{"compound": "Ca2RbCl5 (100)", "space_group": "Immm", "system": "10.5 Å thick", "method": "HSE12", "E_vac − E_VBM [eV]": 7.42}
{"compound": "SrHOCl (11-20)", "space_group": "P6_3mc", "system": "4.1 Å thick", "method": "PBEsol", "E_vac − E_VBM [eV]": 6.18}
{"compound": "double perovskite OsScCa2O6 (010)", "system": "11.2 Å thick", "method": "PBEsol", "remark": "not the ground state", "E_vac − E_VBM [eV]": 4.52}
{"compound": "Ba2ZnBi2", "space_group": "Cmc21", "system": "(100) surface, 4.9 Å film", "method": "PBEsol", "E_vac − E_VBM [eV]": 2.82}
{"compound": "RbH2OF", "space_group": "Pnma", "system": "(010) surface, 8.3 Å film", "method": "r²SCAN", "E_vac − E_VBM [eV]": 6.77}
{"compound": "CdO (cadmium oxide)", "system": "(101) slab, with a thickness of about 10 Å", "method": "r²SCAN", "E_vac − E_VBM [eV]": 5.88}
{"compound": "CaKAs (100)", "space_group": "P4/nmm", "system": "5.1 Å thick", "method": "TASK", "E_vac − E_VBM [eV]": 2.01}
{"compound": "calcium metagermanate perovskite (100)", "space_group": "Pnma", "system": "5.3 Å thick", "method": "r²SCAN+rVV10", "E_vac − E_VBM [eV]": 5.50}
{"compound": "MnCaOS (100)", "space_group": "Cmc2_1", "system": "3.7 Å thick", "method": "HSE06", "remark": "not the ground state; doubtful: the cells may differ in a second way, such as a distortion that only some of them made, so their differences needn't come from the stated change", "E_vac − E_VBM [eV]": 4.76}
{"compound": "ZnSnS2", "system": "substitutional In on the Zn site in a sheet, sublattice concentration 1/8", "method": "HSE12", "remark": "doubtful", "E_vac − E_VBM [eV]": 5.36}
{"compound": "In2Ga2S5Se", "space_group": "C2", "system": "(100) surface, 4.6 Å film", "method": "HSE06", "E_vac − E_VBM [eV]": 6.56}
{"compound": "VNbO4", "space_group": "C2/c", "system": "(110) surface, 8.8 Å film", "method": "r²SCAN+D3(BJ)-ATM", "E_vac − E_VBM [eV]": 4.75}
{"compound": "SnZrO4 (001)", "space_group": "C2/c", "system": "7.6 Å thick", "method": "r²SCAN", "E_vac − E_VBM [eV]": 6.72}
{"compound": "PdKCsH2 (110)", "space_group": "I4mm", "system": "6.0 Å thick", "method": "r²SCAN", "E_vac − E_VBM [eV]": 2.82}
{"compound": "CdMgS2 (11-20)", "space_group": "R3m", "system": "6.1 Å thick", "method": "HSE06", "E_vac − E_VBM [eV]": 6.62}
{"compound": "Ti2Sr2AsSbOF2 (100)", "space_group": "I4mm", "system": "8.1 Å thick", "method": "PBEsol", "E_vac − E_VBM [eV]": 2.60}
{"compound": "InB3N4 (11-20)", "space_group": "P3m1", "system": "5.5 Å thick", "method": "r²SCAN+SOC", "remark": "doubtful: the cells may differ in a second way, such as a distortion that only some of them made, so their differences needn't come from the stated change", "E_vac − E_VBM [eV]": 5.20}
{"compound": "InNbO3", "system": "neutral In vacancy in a sheet, 30-atom cell", "method": "HISS", "remark": "doubtful", "E_vac − E_VBM [eV]": 6.43}
{"compound": "Ag2HgGeTe4", "space_group": "I-42m", "system": "(100) surface, 15.8 Å film", "method": "PBEsol", "E_vac − E_VBM [eV]": 5.37}
{"compound": "PtSn2S5Se", "system": "freestanding sheet", "method": "HSE12", "remark": "doubtful", "E_vac − E_VBM [eV]": 7.07}
{"compound": "Cd4MgS5 (11-20)", "space_group": "R3m", "system": "8.2 Å thick", "method": "EV93", "E_vac − E_VBM [eV]": 5.78}
{"compound": "CaYO2Cl", "space_group": "C2/m", "system": "(010) surface, 3.9 Å film", "method": "r²SCAN+D3(BJ)-ATM", "E_vac − E_VBM [eV]": 5.74}
{"compound": "Zn3SSeTe (100)", "space_group": "Imm2", "system": "6.0 Å thick", "method": "r²SCAN+D3(BJ)", "E_vac − E_VBM [eV]": 5.45}
{"compound": "Al2BP2As", "space_group": "P3m1", "system": "(11-20) surface, 7.4 Å film", "method": "LDA", "E_vac − E_VBM [eV]": 5.54}
{"compound": "In2O3 (indium oxide)", "space_group": "R-3", "system": "(11-20)-oriented surface, 8.3 Å thick", "method": "PBEsol", "E_vac − E_VBM [eV]": 6.71, "experiment": "In2O3 (Ia-3): ionisation energy = 8.15 eV"}
{"compound": "V2TiBaO8 (110)", "space_group": "C2/m", "system": "4.7 Å thick", "method": "HISS+SOC", "E_vac − E_VBM [eV]": 9.39}
{"compound": "Sn3Se2S4", "space_group": "P-1", "system": "freestanding sheet, 1-layer slab", "method": "SCAN", "E_vac − E_VBM [eV]": 6.79}
{"compound": "Ga3As2Sb (110)", "space_group": "Cmc2_1", "system": "8.1 Å thick", "method": "HISS+SOC", "E_vac − E_VBM [eV]": 5.50}
{"compound": "CoPSe (cobalt phosphoselenide)", "space_group": "P2_1/c", "system": "(100)-oriented surface, 11.1 Å thick", "method": "PBEsol", "E_vac − E_VBM [eV]": 4.87}
{"compound": "Ga4TeSeS2", "space_group": "Pm", "system": "sheet, 3 layers", "method": "HSE06+D3", "remark": "doubtful", "E_vac − E_VBM [eV]": 5.37}
{"compound": "CdInBr3 (001)", "space_group": "Pnma", "system": "15.1 Å thick", "method": "WC", "E_vac − E_VBM [eV]": 5.58}
{"compound": "TiIn2F6 (010)", "space_group": "C2/m", "system": "3.8 Å thick", "method": "HSE06", "E_vac − E_VBM [eV]": 7.18}